Compound  System  Theory  Remark  Result
ligand-transfer intermediate in the gas-phase reaction Rh(CH2CHCH2)(CO)2 + Si2H6 → RhH(CO)2 + CH2CHCH2SiH2SiH3  spin singlet, Rh-C retained and Rh-H formed, other reacting bonds absent  ωB97X-D3(BJ)  -  molar entropy at 298 K and 1 bar referenced to the isolated reactants -161.7 J/(mol K); Rh···Si separation in the additional bonding contact between the reactants 2.35 Å; Rh-Si MBO (additional reactant–reactant bond) 0.80; Hirshfeld fragment charge (first reactant) 0.25 e
Al(CH3)2Cl···SiH3 pre-reaction complex for gas-phase abstraction leading to Al(CH3)2 + SiH3Cl  2S+1 = 2  ωB97X-D3(BJ)  -  molar entropy at 298 K and 1 bar referenced to the isolated reactants -132.1 J/(mol K); Al···Si separation in the additional bonding contact between the reactants 2.74 Å; Al-Si MBO (additional reactant–reactant bond) 0.32; Hirshfeld fragment charge (first reactant) -0.14 e; spin density summed over the first reactant's atoms 0.34
the reactant complex of the gas-phase reaction MoO2Br2 + cyclo[NHSiH2NHSiH2] → MoO2(cyclo[NSiH2NHSiH2])Br + HBr  singlet; second reactant: a molecular model of a silazane ring of two Si; surface modeled: silicon nitride  ωB97X-D3(BJ)  a structure keeps a stray imaginary mode  molar entropy at 298 K and 1 bar referenced to the isolated reactants -175.9 J/(mol K)
an intermediate of the gas-phase ligand exchange AlCl3 + AlI3 → AlCl2I + AlClI2  singlet, with both the old and the new bonds  ωB97X-D3(BJ)  -  molar entropy at 298 K and 1 bar referenced to the isolated reactants -158.8 J/(mol K); Hirshfeld fragment charge (first reactant) -0.07 e